DFT results

NiB in Cmcm by r²SCAN => stiffness coefficient c44 119 GPa, stiffness coefficient c55 127 GPa, stiffness coefficient c66 139 GPa
Ba6SbP3 in P21/m by r2SCAN+rVV10 => main component Vzz of the EFG tensor at Sb -3.47 ×10²¹ V/m², asymmetry parameter of the electric field gradient at Sb 0.38, magnitude of the Sb quadrupole coupling constant 45.6 MHz, highest ν_NQR(Sb) 13.3 MHz